DFT results

* W on Ga's site near the interface of amorphous Al2O3 on β-Ga2O3(-201), 0.3 Å into the β-Ga2O3 from interface 1: TASK (remark: one site in one model; one charge is only metastable) transition level above valence band of β-Ga2O3 (+1/0) 4.28 eV